## Li2O (Pnma), (010) surface, 7.7 Å film
PBEsol+D3 results
remark: doubtful: it includes the strain energy of another functional's geometry
surface energy per unit area: 1.39 J m⁻²

## Rh$_2$TiSi (I4/mmm, no. 139), (1 0 0) surface plane, thickness t = 7.8 Å
DFT (r2SCAN) results
surface energy per unit area: 2.30 J m⁻²

## NiZnLaGe$_2$ (I-4m2, no. 119), (1 0 0) surface plane, thickness t = 8.3 Å
PET-OMat-S (machine-learned potential) results
surface energy per unit area: 1.07 J m⁻²

## FeMnAs (P-62m, no. 189), (10-10) surface plane, thickness t = 5.4 Å
HISS results
remark: doubtful: it includes the strain energy of another functional's geometry
surface energy per unit area: 0.46 J m⁻²

## AuCaAs (P6$_3$mc, no. 186), (11-20) surface plane, thickness t = 6.6 Å
DFT (r2SCAN) results
remark: doubtful
surface energy per unit area: 0.71 J m⁻²

## CuPt-ordered GaInSb$_2$ (R3m, no. 160), (11-20) surface plane, thickness t = 6.7 Å
DFT (r2SCAN) results
surface energy per unit area: 0.50 J m⁻²

## AlAg$_2$Y (Fm-3m, no. 225), (1 1 0) surface plane, thickness t = 7.1 Å
HISS results
remark: doubtful: it includes the strain energy of another functional's geometry
surface energy per unit area: 1.15 J m⁻²

## Pb4SnSeTe4 (R-3m), (11-20) surface, 9.0 Å film
SOGGA results
remark: doubtful: it includes the strain energy of another functional's geometry
surface energy per unit area: 0.35 J m⁻²

## Ca2Au2Zn (P4/mbm), (100) surface, 11.0 Å film
hybrid DFT (HSE06) results
remark: doubtful: it includes the strain energy of another functional's geometry
surface energy per unit area: 0.70 J m⁻²

## Pt$_2$GeSi$_2$ (P2$_1$/m, no. 11), (0 1 0) surface plane, thickness t = 5.4 Å
PET-MAD-S 1.6 (machine-learned potential) results
surface energy per unit area: 1.32 J m⁻²

## Zr2MoN3 (C2/m), (100) surface, 17.1 Å film
MACE-MPA-0 (machine-learned potential) results
surface energy per unit area: 1.72 J m⁻²

## Ga$_2$CuSc$_2$ (P4/mbm, no. 127), (1 0 0) surface plane, thickness t = 12.9 Å
hybrid DFT (HSE06) results
remark: doubtful: it includes the strain energy of another functional's geometry
surface energy per unit area: 1.62 J m⁻²